Computed values

## Cs2Mg4Se3S (Amm2)
optB86b-vdW results
remark: doubtful: it includes the strain energy of another functional's geometry
E_form: -1.03 eV/atom

## LiPbSb (F-43m)
DFT-r2SCAN results
E_form: -0.25 eV/atom

## TiMoInC (P-6m2)
DFT-PBEsol results
E_form: -0.48 eV/atom

## Sc4CuRuAg4 (Cmmm)
DFT (LDA) results
remark: doubtful: it includes the strain energy of another functional's geometry
E_form: -0.36 eV/atom

## FeAsF6 (R-3)
DFT-r2SCAN results
remark: not the ground state
E_form: -2.28 eV/atom

## LaTi2MgC (P4/mmm)
DFT-PBEsol results
E_form: 0.00 eV/atom

## Cu3Al (Pmm2)
RPA@r2SCAN results
E_form: -0.14 eV/atom
experiment: Cu3Al (phase not stated): formation enthalpy = -16.8 kcal/mol (298 K)

## CaMg2SbAs (P3m1)
DFT-PBEsol results
E_form: -0.81 eV/atom

## Y2Tl2SSe3 (P3m1)
PET-OMAD-S (machine-learned potential) results
E_form: -1.41 eV/atom

## TlPbBr3 (R3c)
DFT (LDA) results
E_form: -1.05 eV/atom

## H2P2ZrO6 (P-3m1)
RPA@r2SCAN results
E_form: -2.26 eV/atom

## ZrNbSi2As2 (P4mm)
WC results
E_form: -0.75 eV/atom

## Hg3SbI3 (Pm)
DFT-PBEsol results
E_form: -0.32 eV/atom

## BaWP3 (C2/m)
optB86b-vdW results
remark: doubtful: it includes the strain energy of another functional's geometry
E_form: -0.38 eV/atom

## Rh6GaSn (Cmmm)
DFT-r2SCAN results
E_form: -0.29 eV/atom

## Mg2Zn3SSe4 (Cm)
rSCAN results
remark: doubtful: it includes the strain energy of another functional's geometry
E_form: -1.11 eV/atom